Calculated properties

crystal & symmetry & functional & CBM effective mass [m_e] \\
\hline
At2OTa & C2/m & r2SCAN+rVV10 & 0.92 \\
Br8Ce2In & C2/m & r2SCAN+U & 2.00 \\
Br6CrKNa2 & R3 & r2SCAN+U+rVV10 & 12.00 \\
H2NO3RbS & Pbca & r²SCAN & 0.51 \\
Ba3LiO6Tc & C2/c & r²SCAN & 4.70 \\
Cl6KRhSr & P-31c & r2SCAN+rVV10 & 17.00 \\
C14H11NO4 & C2/c & r2SCAN+rVV10 & 2.60 \\
Nd4O7S3Si2 & I4_1/amd & r²SCAN & 2.10 \\
AuIrS2 & P63/mmc & r²SCAN & 0.42 \\
Mg10Si3O14F4 & Pnnm & r²SCAN & 0.43 \\
Br6NaRb2Sc & I4/m & r2SCAN+rVV10 & 4.80 \\
Ti2Si2O7 & C2/m & r2SCAN+U & 10.00 \\
ScTe6Y3 & R-3 & r2SCAN+rVV10 & 2.00 \\
Cl5P4S6Ta & P-1 & r2SCAN+rVV10 & 6.90 \\
LaBr2F & R3m & r2SCAN+rVV10 & 43.00 \\
F8H2NaPd & P-1 & r2SCAN+rVV10 & 7.90 \\